hybrid DFT (HSE06) run on cubic ScGd₃C in Pm3̄m finished: V/N = 26.3 A^3/atom
r2SCAN+rVV10 run on monoclinic ordered In₀.₅Al₀.₅Se in C2/c finished: V/N = 26.2 A^3/atom
AFQMC run on triclinic RbCsHOCl in P1 finished: atomization energy per atom = 3.364 eV atom⁻¹
DFT (r2SCAN) run on tetragonal TiZnCu₂S₄ in I4̄2m finished: conduction-band effective mass = 1.14 mₑ
DFT-PBEsol run on orthorhombic Co₂WTa₃ in Fmm2 (remark: without LO-TO splitting) finished: top zone-centre optical mode = 354 cm-1
PET-OMat-S (machine-learned potential) run on MoSi2-type AlAu₂, +1.6% axial strain along [110] at fixed cross-section (remark: without LO-TO splitting) finished: top zone-centre optical mode = 184 cm-1
HSE06+D3(BJ) run on Sr2H4SeS3 in Cm, -3% uniaxial strain along [001] finished: lowest Γ-point phonon frequency excluding acoustic modes (imaginary reported as negative) = 27.42 cm-1
hybrid DFT (HSE06) run on tetragonal Bi₂InAu₂Sb in P4̄m2 finished: density of electronic states g(E) within roughly 0.4 eV on either side of the Fermi level = 0.385 states/eV per atom
DFT (LDA) run on orthorhombic Sn₂Si₂CGe₃ in Amm2, uniaxial strain ∥ [001]: -1.5% finished: theoretical band-gap energy = 0.00 eV
vdW-DF3-opt2 run on triclinic AsSBr in P1̄ finished: V/N = 25.1 A^3/atom
WC run on rhombohedral H₄PbNCl₃ in R3, [11̄00], [0001] shear strain component = +2.25% finished: theoretical E_g (direct) = 2.898 eV
PET-OMat-S (machine-learned potential) run on orthorhombic Mo₂NbSi₆ in C222 finished: V/N = 13.9 A^3/atom